| Crystal | Space group | Case | Method | Remark | Result |
|---|---|---|---|---|---|
| InGaZnO4 (amorphous) | - | O atom (bonded to 2 In and 1 Ga; 2.71 Å from the defect) at an O vacancy holding two H (charge 0; as two H on metals; the missing O was bonded to 2 Ga and 1 Zn; nearest metals Ga at 1.7 Å, Ga at 1.9 Å, Zn at 2.0 Å, Zn at 3.8 Å and In at 3.9 Å) | r²SCAN | such values missed their lab check; a learned potential made the glass | quadrupole coupling C_Q of ¹⁷O 4.16 MHz; field-gradient asymmetry η 0.32 |
| Ru(0001) surface with a 1/4 ML p(2×2) oxygen adlayer in hcp hollow sites | - | W atom (in C5O5W; bonded to 5 C, and to 3 Ru of the surface) of reacted W(CO)6 (split into C5O5W (on Ru) and CO (on Ru)), coverage 0.99 per nm² | r2SCAN ΔSCF on r2SCAN+rVV10 geometries | its lab check passed, but had no case like this; its calibration, in a metal, may not carry over; other products may be lower; less sure for a transition metal in a compound | core-level W 4f7/2 binding energy (from the Fermi level, calibrated to one measured line) 31.06 eV |
| reaction Rh(Me-amd)(CO)2(g) + 13/2 H2O2(g) → Rh(s) + 4 CO2(g) + 2 HCN(g) + 3 H2(g) + 7 H2O(g) | - | Me-amd: N,N'-dimethylacetamidinate | ωB97M-V with measured sublimation enthalpies | this method missed its lab check | reaction enthalpy at 298 K -19.52 eV |
| monoclinic hafnium oxide | P21/c | Cu interstitial | HSE06 | - | distance from the Cu atom to its nearest neighbour, O (charge +3) 1.81 Å; distance from the Cu atom to its nearest neighbour, O (charge +2) 1.91 Å; distance from the Cu atom to its nearest neighbour, O (charge +1) 1.90 Å; distance from the Cu atom to its nearest neighbour, O (charge -1) 1.95 Å |
| XeF2 on amorphous SiO2 with 4.1 OH/nm² | - | coverage 0.69 per nm², intact | RPBE-D3//r2SCAN+rVV10 | the same calculation in r2SCAN+rVV10 missed its lab check; one small patch, and a learned potential made the glass; the surface is metastable, as it has a lower form; at best metastable, as a reacted form is lower in r2SCAN+rVV10 | adsorption energy (negative if bound) -0.48 eV |
| ligand-loss step Al(N(CH3)2)3F(ad) → Al(N(CH3)2)2F(ad) + N(CH3)2(ad) on the Al/Ir-terminated IrAl(110) slab | - | - | rev-vdW-DF2 | this method missed its lab check | activation barrier from the adsorbed reactant 0.42 eV |
| O interstitial in a TiN(111)/monoclinic HfO2(001)/TiN(111) stack | - | 3.5 Å inside the electrode from interface 1, 6.3×10¹³ per cm² | LAK | one site in one model; the defect moves or rebonds away from this site; only metastable here; only its sign was checked against measurements | shift of the electron barrier (positive if the effective work function rises) 0.01 eV |
| CoSi2(111) (bare, Si-Co-Si termination) | - | Cl atom (in Cl3Ti; bonded to Ti, and to Si of the surface; one of 2 alike) of reacted TiCl4 (split into Cl3Ti (on Co and Si) and Cl (on Co and Si)), coverage 0.91 per nm² | RPBE ΔSCF on r2SCAN+rVV10 geometries | its lab check passed, but had no case like this; other products may be lower | core-level Cl 2p3/2 binding energy (from the Fermi level, calibrated to one measured line) 198.72 eV |